Calculated properties

amorphous HfO2 with 6.7 OH/nm², reaction O-[C3H9Si]* + HfCp2Me2 → O-Hf(C5H5)2Me* + [C3H9Si]Me (HfCp2Me2 = bis(cyclopentadienyl)dimethylhafnium) at a full inhibitor layer of (dimethylamino)trimethylsilane (bound by SiMe3(NMe2) + H* → SiC3H9* + C2H7N; 2.5 per nm²), 1.19 nm² cell, gas at 10 Pa by transition-state theory on optB88-vdW//r²SCAN+rVV10 (remark: not checked against measurements; from a constrained structure, not a true saddle; one patch of a glass that a learned potential made; the final products' energy is unknown; with estimated vibrations) -> log10 of the site-normalised net rate (s⁻¹) at 150 °C, parallel reactions not considered -36.1, log10 of the site-normalised net rate (s⁻¹) at 250 °C, parallel reactions not considered -29.7, log10 of the site-normalised net rate (s⁻¹) at 350 °C, parallel reactions not considered -25.3